{"formula": "TiCrH", "sg": "No. 38", "xc": "DFT-PBEsol", "density of states within about 0.2 eV of the Fermi energy [states/eV per atom]": 0.806, "mean magnitude of the group velocity on the Fermi surface [10⁵ m/s]": 3.263}
{"formula": "ZrSeTe", "sg": "P3m1", "case": "sheet, 2 layers", "xc": "optB88-vdW", "density of states within about 0.2 eV of the Fermi energy [states/eV per atom]": 0.243}
{"formula": "beta-brass (CuZn)", "sg": "Pm-3m", "xc": "DFT-PBEsol", "density of states within about 0.2 eV of the Fermi energy [states/eV per atom]": 0.243, "mean magnitude of the group velocity on the Fermi surface [10⁵ m/s]": 13.51}
{"formula": "nickel diantimonide(100) surface", "sg": "No. 58", "case": "7.8 Å film", "xc": "DFT (LDA)", "density of states within about 0.2 eV of the Fermi energy [states/eV per atom]": 0.599}
{"formula": "hcp Zn", "sg": "P63/mmc", "case": "(0001) surface, 7.4 Å film", "xc": "MS2", "density of states within about 0.2 eV of the Fermi energy [states/eV per atom]": 0.188}
{"formula": "L12 NbCo₃(111) surface", "case": "6.2 Å film", "xc": "DFT-PBEsol", "density of states within about 0.2 eV of the Fermi energy [states/eV per atom]": 1.770}
{"formula": "CoNiAl2", "sg": "P4/mmm", "case": "(110) surface, 6.0 Å film", "xc": "DFT-r2SCAN", "remark": "doubtful", "density of states within about 0.2 eV of the Fermi energy [states/eV per atom]": 0.599}
{"formula": "Ti₃CN₂(101̄0) surface", "sg": "No. 164", "case": "7.8 Å film", "xc": "DFT-PBEsol", "remark": "doubtful: the average over energy may be far from the value at the Fermi level itself, and can even change the other way", "density of states within about 0.2 eV of the Fermi energy [states/eV per atom]": 0.402}